Simulation summary

Crystal & Space group & Case & Theory & n at 589 nm including e–h interaction & lab value \\
\hline
Na₂AlGaS₄ (sodium aluminum gallium sulfide) & I4̄2m & lattice parameters set to Na₂AlGaSe₄ values & HSE06+BSE & 2.366 & - \\
AlN & Fm-3m & +2.4% biaxial strain in the (001) plane, other dimensions held & HSE06+BSE & 2.407 & unstrained AlN (phase not stated): refractive index = 2.2 (single crystal, approximate, nearly constant over 400-600 nm) \\